Compound, Space group, Theory, Remark, Net moment [μB/atom]
B2 O12 Rb3 Ta3, P-62m, DFT (r2SCAN), -, 0.00
NaCo(CO3)2, R-3c, DFT (r2SCAN), -, 0.00
Au2 Sr1, P6/mmm, r2SCAN+rVV10, -, 0.00
Al1 Li1 Sn1, P6_3mc, DFT (r2SCAN), -, 0.00
Sc2CF2, P-3m1, r2SCAN+D4, -, 0.00
Li1 Mo1 O3, P2_1/c, DFT (r2SCAN), -, 0.00
B8 Lu1 Mg1 Ni2, Amm2, DFT (r2SCAN), -, 0.00
Ar1 H2 Se4 Ti1, Pmn2_1, r2SCAN+D4, -, 0.00
NiHfS2, P21/m, DFT (r2SCAN), -, 0.00
Cd2B5O9At·H2O, P1, DFT (r2SCAN), -, 0.00
KBaAu4, P6/mmm, r2SCAN+rVV10, -, 0.00
P1 S4 Sc1, P-1, r2SCAN+rVV10, -, 0.00
Al2 Be1 S4, I-4, DFT (r2SCAN), -, 0.00
O4 Se1 Ti1, P2_1/c, hybrid DFT (HSE06), -, 0.00
Cl6 Hf1 Hg2, P312, r2SCAN+rVV10, -, 0.00
Ag2 Fe1 Ga1 S4, I-4, r2SCAN+rVV10, -, 0.00
ordered BiBr0.5Cl0.5, Cm, optB86b-vdW, -, 0.00
Rb5 Sb4, C2/m, r2SCAN+rVV10, -, 0.00
B1 Li2 Pt2, P4/mbm, DFT (r2SCAN), -, 0.00
B1 H1 Tc2, R-3m, DFT (r2SCAN), -, 0.00
Hf2 N2 Se1, Immm, r2SCAN+rVV10, -, 0.00
In2 Nb1 O5, Pnma, DFT (r2SCAN), the magnetic order is undecided, 0.07
CaYSe2, P4/mmm, DFT (r2SCAN), -, 0.00
Cd5 Pt1 Th3, P-62m, DFT (r2SCAN), -, 0.00
In1 Li1 Pb2 Se4, C2/m, r2SCAN+rVV10, -, 0.00
Al6PbSi4, R-3c, DFT (r2SCAN), -, 0.00
Cs2 F6 K1 Sb1, R3, DFT (r2SCAN), -, 0.00
half-Heusler HfIrAs, F-43m, r2SCAN+rVV10, -, 0.00
Cl1 In1, P4/nmm, r2SCAN+rVV10, -, 0.00
Hf1 Ni1 P1 Ta1, P2_1/m, DFT (r2SCAN), -, 0.00
Cd1 La3 O1, Pm-3m, DFT (r2SCAN), -, 0.00
Ta3SeI7, P63mc, rev-vdW-DF2, -, 0.00